formula  symmetry  system  functional  remark  isotropic ¹⁸¹Ta hyperfine coupling a [MHz]
ordered Hf<sub>0.5</sub>Zr<sub>0.5</sub>O<sub>2</sub>  Pc, No. 7  H<sub>i</sub>–Ta<sub>Hf</sub> center, polar orthorhombic phase, Hf and Zr in alternate (001) planes, charge -1, spin 1/2, about C1 symmetry, nucleus: Ta with 1 H at 1.82 Å and 7 O at 2.01 to 2.75 Å, part of the defect and with the most spin  HSE06 hybrid DFT  transition-metal guests' couplings missed their lab check; much of the isotropic part may be the PAW potential's error; the PAW potential made test molecules' isotropic parts too large; the orbital term is left out, and may be large; the isotropic part lacks core polarization; in a test radical the isotropic part was over 25% off the all-electron value  -333